Sn2InCu6Rh3 (space group No. 12) / HSE06 / density of states within about 0.4 eV of the Fermi level 0.324 states/eV per atom / energy of mixing from RhCu2In and RhCu2Sn in the P4/mmm structure -5.916 meV/atom
Pt2WSnS4Se4 (space group No. 12) / LDA / density of states within about 0.4 eV of the Fermi level 0.320 states/eV per atom
NiPdIn4 (space group P4/mmm) / r²SCAN (remark: doubtful) / density of states within about 0.4 eV of the Fermi level 0.364 states/eV per atom
MoTiV2S8 (space group No. 25) / LDA / density of states within about 0.4 eV of the Fermi level 0.569 states/eV per atom / spin polarisation near the Fermi level 7.83 % / largest spin moment on one atom 0.633 μB
AuNbTiMn (space group No. 35) / PBEsol / density of states within about 0.4 eV of the Fermi level 0.848 states/eV per atom / spin polarisation near the Fermi level -23.17 % / largest spin moment on one atom 2.624 μB
Al4Au4Sc2YLa (space group No. 12) / vdW-DF2 / density of states within about 0.4 eV of the Fermi level 0.661 states/eV per atom
Ti3C2Ga MAX phase / HSE12 / density of states within about 0.4 eV of the Fermi level 0.208 states/eV per atom
Ti2NbNi (space group Cmmm) / PBEsol (remark: doubtful: it relaxed to a cell whose proportions differ from the given one's by over 8%) / density of states within about 0.4 eV of the Fermi level 1.117 states/eV per atom
Mo9V2Ti (space group No. 71) / HSE06 / density of states within about 0.4 eV of the Fermi level 0.469 states/eV per atom / highest zone-centre vibration of the computed cell 316.7 cm⁻¹ / energy of mixing from VMo3 and TiMo3 in the Fm-3m structure -5.486 meV/atom
In3Sc6PN2 (space group No. 12) / rev-vdW-DF2 / density of states within about 0.4 eV of the Fermi level 0.466 states/eV per atom
TaHfN (space group No. 129) / optB86b-vdW / density of states within about 0.4 eV of the Fermi level 0.461 states/eV per atom
Au4O3 (space group No. 141) / PBEsol / density of states within about 0.4 eV of the Fermi level 0.350 states/eV per atom
SnAuAg4 (space group No. 5) / r2SCAN+SOC / density of states within about 0.4 eV of the Fermi level 0.254 states/eV per atom
Zn2Ag2Cd4SrBa (space group No. 38) / PBEsol / density of states within about 0.4 eV of the Fermi level 0.553 states/eV per atom / shear modulus (Hill average) 15.01 GPa / Young's modulus (Hill average) 40.96 GPa / highest zone-centre vibration of the computed cell 180.8 cm⁻¹ / energy of mixing from BaCd2AgZn and SrCd2AgZn in the I4mm structure 1.165 meV/atom / Poisson's ratio (Hill average) 0.364
CoRhAs2 (space group Pmn21) / r²SCAN / density of states within about 0.4 eV of the Fermi level 0.518 states/eV per atom / highest zone-centre vibration of the computed cell 298.4 cm⁻¹ / energy of mixing from RhAs and CoAs in the Pnma structure 42.17 meV/atom
Au4Sn (space group I4/m) / vdW-DF-cx / density of states within about 0.4 eV of the Fermi level 0.319 states/eV per atom
HfZr3Pd6Ag2 (space group I4mm) / r²SCAN / density of states within about 0.4 eV of the Fermi level 0.396 states/eV per atom / highest zone-centre vibration of the computed cell 204.0 cm⁻¹ / energy of mixing from Hf2Pd3Ag and Zr2Pd3Ag in the P4mm structure -0.507 meV/atom
Os2Ca2SiGeC (space group No. 8) / LDA / density of states within about 0.4 eV of the Fermi level 0.360 states/eV per atom
PtCrZr2 (space group No. 65) / PBEsol (remark: doubtful: it relaxed to a cell whose proportions differ from the given one's by over 8%) / density of states within about 0.4 eV of the Fermi level 0.803 states/eV per atom / spin polarisation near the Fermi level -18.55 % / largest spin moment on one atom 0.572 μB
HfTi2V6Mn3 (space group Immm) / r2SCAN+rVV10+SOC / density of states within about 0.4 eV of the Fermi level 0.976 states/eV per atom
IrCoGe2 (space group No. 31) / r²SCAN / density of states within about 0.4 eV of the Fermi level 0.693 states/eV per atom / highest zone-centre vibration of the computed cell 286.7 cm⁻¹ / energy of mixing from CoGe and IrGe in the Pnma structure 11.90 meV/atom
RhIrCuW (space group No. 22) / r²SCAN / density of states within about 0.4 eV of the Fermi level 0.428 states/eV per atom
InSb (space group Cmcm) / r2SCAN-L / density of states within about 0.4 eV of the Fermi level 0.404 states/eV per atom
Sn2Ru (space group No. 140) / PBEsol / density of states within about 0.4 eV of the Fermi level 0.673 states/eV per atom / Drude plasma energy (mean over directions) 5.422 eV / Drude plasma energy (in the basal plane) 5.798 eV / Drude plasma energy (along c) 4.577 eV / resistivity times mean free path, ρλ (mean over directions) 10.68 10⁻¹⁶ Ω m² / resistivity times mean free path, ρλ (in the basal plane) 9.753 10⁻¹⁶ Ω m²
GaNb (space group No. 11) / rMS-RPBEl / density of states within about 0.4 eV of the Fermi level 0.304 states/eV per atom
Al2Mo5TiC4 (space group No. 156) / PBEsol / density of states within about 0.4 eV of the Fermi level 0.641 states/eV per atom / shear modulus (Hill average) 117.6 GPa / Young's modulus (Hill average) 299.9 GPa / elastic constant C11 366.4 GPa / elastic constant C12 151.3 GPa / elastic constant C13 150.1 GPa
AlZr5 (space group No. 65) / r2SCAN+rVV10 / density of states within about 0.4 eV of the Fermi level 1.020 states/eV per atom
Bi2EuNa3S6 (space group No. 12) / r²SCAN / density of states within about 0.4 eV of the Fermi level 0.395 states/eV per atom / spin polarisation near the Fermi level 48.03 % / shear modulus (Hill average) 22.96 GPa / Young's modulus (Hill average) 58.61 GPa / largest spin moment on one atom 6.388 μB / energy of mixing from NaEuS2 and NaBiS2 in the R-3m structure -1.234 meV/atom
TaPSe (space group Immm) / PBEsol (remark: doubtful: it relaxed to a cell whose proportions differ from the given one's by over 8%) / density of states within about 0.4 eV of the Fermi level 0.430 states/eV per atom
Zr2CO (space group No. 99), at the lattice parameters of Zr2CN / PBEsol / density of states within about 0.4 eV of the Fermi level 0.318 states/eV per atom
Pd2Si (palladium silicide) (space group No. 129) / HISS / density of states within about 0.4 eV of the Fermi level 0.103 states/eV per atom
WMoRuNi (space group P-1) / LDA / density of states within about 0.4 eV of the Fermi level 0.666 states/eV per atom